Computed values

substrate-free ZrO2 film with a thickness of 2 cation layers, cut parallel to the (111) plane of the polar Pca21 crystal, polar along c, both faces bare by r2SCAN+rVV10 (remark: not checked against measurements) → ECN of cation layer 1 from the P+ surface 5.5, ECN of cation layer 2 from the P+ surface 5.7